Computed values

amorphous Si42Nb32Ge26 oxide by r²SCAN+rVV10 (remark: a learned potential made the glass; the cells have voids) -> κ_min (Cahill-Pohl, 300 K) 0.81 W/(m K), high-temperature amorphous limit of thermal conductivity (Cahill–Pohl) 0.88 W/(m K), longitudinal speed of sound 4.53 km/s, S-wave velocity 2.67 km/s
amorphous Si0.57B0.25P0.18Ox by r²SCAN+rVV10 (remark: a learned potential made the glass) -> κ_min (Cahill-Pohl, 300 K) 0.94 W/(m K), high-temperature amorphous limit of thermal conductivity (Cahill–Pohl) 1.1 W/(m K), longitudinal speed of sound 5.03 km/s, S-wave velocity 3.06 km/s
amorphous Hf0.36Nb0.29Y0.29Si0.06Ox by r²SCAN+rVV10 (remark: a learned potential made the glass) -> κ_min (Cahill-Pohl, 300 K) 0.94 W/(m K), high-temperature amorphous limit of thermal conductivity (Cahill–Pohl) 1.1 W/(m K), longitudinal speed of sound 5.12 km/s, S-wave velocity 2.65 km/s
amorphous Hf0.58Y0.2Nb0.16Zr0.06Ox by r²SCAN+rVV10 (remark: a learned potential made the glass) -> κ_min (Cahill-Pohl, 300 K) 0.93 W/(m K), high-temperature amorphous limit of thermal conductivity (Cahill–Pohl) 1.0 W/(m K), longitudinal speed of sound 4.86 km/s, S-wave velocity 2.56 km/s
amorphous Ge0.35Te0.29Sb0.24S0.12 by r²SCAN+rVV10 (remark: a learned potential made the glass; its conductivities tend to be high) -> κ_min (Cahill-Pohl, 300 K) 0.32 W/(m K), high-temperature amorphous limit of thermal conductivity (Cahill–Pohl) 0.32 W/(m K), longitudinal speed of sound 2.63 km/s, S-wave velocity 1.47 km/s
amorphous Ti0.56Ta0.44Ox by r²SCAN+rVV10 (remark: a learned potential made the glass) -> κ_min (Cahill-Pohl, 300 K) 0.96 W/(m K), high-temperature amorphous limit of thermal conductivity (Cahill–Pohl) 1.1 W/(m K), longitudinal speed of sound 4.93 km/s, S-wave velocity 2.66 km/s
amorphous As0.33Se0.31Te0.24Ga0.12 by r²SCAN+rVV10 (remark: a learned potential made the glass; its conductivities tend to be high) -> κ_min (Cahill-Pohl, 300 K) 0.28 W/(m K), high-temperature amorphous limit of thermal conductivity (Cahill–Pohl) 0.29 W/(m K), longitudinal speed of sound 2.38 km/s, S-wave velocity 1.30 km/s
amorphous GeTe6 by r²SCAN+rVV10 (remark: a learned potential made the glass; its conductivities tend to be high) -> κ_min (Cahill-Pohl, 300 K) 0.22 W/(m K), high-temperature amorphous limit of thermal conductivity (Cahill–Pohl) 0.22 W/(m K), longitudinal speed of sound 2.10 km/s, S-wave velocity 1.13 km/s
amorphous Zn0.49Zr0.28Ga0.16Sn0.07Ox by r²SCAN+rVV10 (remark: a learned potential made the glass) -> κ_min (Cahill-Pohl, 300 K) 1.0 W/(m K), high-temperature amorphous limit of thermal conductivity (Cahill–Pohl) 1.1 W/(m K), longitudinal speed of sound 5.44 km/s, S-wave velocity 2.75 km/s
amorphous Si0.64Ge0.31P0.05Ox by r²SCAN+rVV10 (remark: a learned potential made the glass; the cells have voids) -> κ_min (Cahill-Pohl, 300 K) 0.91 W/(m K), high-temperature amorphous limit of thermal conductivity (Cahill–Pohl) 1.0 W/(m K), longitudinal speed of sound 5.01 km/s, S-wave velocity 3.03 km/s
amorphous Sn0.57Ga0.33Zn0.1Ox by r²SCAN+rVV10 (remark: a learned potential made the glass) -> κ_min (Cahill-Pohl, 300 K) 1.0 W/(m K), high-temperature amorphous limit of thermal conductivity (Cahill–Pohl) 1.2 W/(m K), longitudinal speed of sound 5.48 km/s, S-wave velocity 2.86 km/s
amorphous zinc gallium indium oxide (Ga/(Zn+Ga+In) = 0.22, In/(Zn+Ga+In) = 0.09) by r²SCAN+rVV10 (remark: a learned potential made the glass) -> κ_min (Cahill-Pohl, 300 K) 0.92 W/(m K), high-temperature amorphous limit of thermal conductivity (Cahill–Pohl) 1.0 W/(m K), longitudinal speed of sound 5.01 km/s, S-wave velocity 2.48 km/s
amorphous SiBH (atomic ratio Si:B:H = 9:58:33, mass density 1.526 g cm⁻³) by r²SCAN+rVV10 (remark: a learned potential made the glass) -> κ_min (Cahill-Pohl, 300 K) 1.5 W/(m K), high-temperature amorphous limit of thermal conductivity (Cahill–Pohl) 1.9 W/(m K), longitudinal speed of sound 6.97 km/s, S-wave velocity 4.27 km/s
amorphous Te0.39Se0.38Ge0.12Sn0.11 by r²SCAN+rVV10 (remark: a learned potential made the glass; its conductivities tend to be high) -> κ_min (Cahill-Pohl, 300 K) 0.25 W/(m K), high-temperature amorphous limit of thermal conductivity (Cahill–Pohl) 0.25 W/(m K), longitudinal speed of sound 2.24 km/s, S-wave velocity 1.19 km/s
amorphous silicon-nitrogen (93 at.% Si and 7 at.% N, mass density 2.336 g cm⁻³) by r²SCAN+rVV10 (remark: a learned potential made the glass) -> κ_min (Cahill-Pohl, 300 K) 1.1 W/(m K), high-temperature amorphous limit of thermal conductivity (Cahill–Pohl) 1.3 W/(m K), longitudinal speed of sound 7.89 km/s, S-wave velocity 4.55 km/s
amorphous Si0.78N0.17O0.05 (mass density 2.291 g cm⁻³) by r²SCAN+rVV10 (remark: a learned potential made the glass) -> κ_min (Cahill-Pohl, 300 K) 1.1 W/(m K), high-temperature amorphous limit of thermal conductivity (Cahill–Pohl) 1.4 W/(m K), longitudinal speed of sound 7.63 km/s, S-wave velocity 4.60 km/s
amorphous boron-nitrogen (80 at.% B and 20 at.% N, mass density 2.949 g cm⁻³) by r²SCAN+rVV10 (remark: a learned potential made the glass; the glass is under strong stress) -> κ_min (Cahill-Pohl, 300 K) 1.9 W/(m K), high-temperature amorphous limit of thermal conductivity (Cahill–Pohl) 5.1 W/(m K), longitudinal speed of sound 14.3 km/s, S-wave velocity 8.68 km/s
amorphous Se0.49As0.38Ge0.13 by r²SCAN+rVV10 (remark: a learned potential made the glass; its conductivities tend to be high) -> κ_min (Cahill-Pohl, 300 K) 0.28 W/(m K), high-temperature amorphous limit of thermal conductivity (Cahill–Pohl) 0.28 W/(m K), longitudinal speed of sound 2.32 km/s, S-wave velocity 1.22 km/s
amorphous SiB2N3H4 (mass density 2.261 g cm⁻³) by r²SCAN+rVV10 (remark: a learned potential made the glass) -> κ_min (Cahill-Pohl, 300 K) 1.8 W/(m K), high-temperature amorphous limit of thermal conductivity (Cahill–Pohl) 2.9 W/(m K), longitudinal speed of sound 9.23 km/s, S-wave velocity 5.00 km/s
amorphous silicon aluminum oxynitride (Si0.63Al0.37O1.232N0.389) by r²SCAN+rVV10 (remark: a learned potential made the glass) -> κ_min (Cahill-Pohl, 300 K) 1.3 W/(m K), high-temperature amorphous limit of thermal conductivity (Cahill–Pohl) 1.7 W/(m K), longitudinal speed of sound 7.58 km/s, S-wave velocity 4.38 km/s
amorphous Ti0.51Ba0.49Ox by r²SCAN+rVV10 (remark: a learned potential made the glass) -> κ_min (Cahill-Pohl, 300 K) 0.69 W/(m K), high-temperature amorphous limit of thermal conductivity (Cahill–Pohl) 0.75 W/(m K), longitudinal speed of sound 4.29 km/s, S-wave velocity 2.18 km/s
amorphous aluminum silicon yttrium oxynitride (Al0.45Si0.3Y0.25O1.37N0.187) by r²SCAN+rVV10 (remark: a learned potential made the glass) -> κ_min (Cahill-Pohl, 300 K) 1.2 W/(m K), high-temperature amorphous limit of thermal conductivity (Cahill–Pohl) 1.5 W/(m K), longitudinal speed of sound 6.83 km/s, S-wave velocity 3.67 km/s
amorphous Al0.6Mg0.34Zr0.06Ox by r²SCAN+rVV10 (remark: a learned potential made the glass) -> κ_min (Cahill-Pohl, 300 K) 1.4 W/(m K), high-temperature amorphous limit of thermal conductivity (Cahill–Pohl) 1.7 W/(m K), longitudinal speed of sound 7.40 km/s, S-wave velocity 4.08 km/s
amorphous Te0.39Ge0.38As0.23 by r²SCAN+rVV10 (remark: a learned potential made the glass; its conductivities tend to be high) -> κ_min (Cahill-Pohl, 300 K) 0.32 W/(m K), high-temperature amorphous limit of thermal conductivity (Cahill–Pohl) 0.33 W/(m K), longitudinal speed of sound 2.65 km/s, S-wave velocity 1.46 km/s